First-principles data

* (101) surface of α-cristobalite SiO2 with 4.9 Q³ silanols/nm², band of the Si-O stretch of OH bonded to Si (mixed with the motion of the slab's own bonds; the lower in wavenumber of 2 such; one mode per cell) at the reacting site before the step O-HfCl3* + H2O2 → O-HfCl2(OOH)* + HCl (earlier: HfCl4 binds at O-H and loses Cl as HCl), simulation cell of 1.6 nm²: rev-vdW-DF2 (remark: such values missed their lab check in r2SCAN+rVV10) vibrational frequency in the harmonic approximation 903 1/cm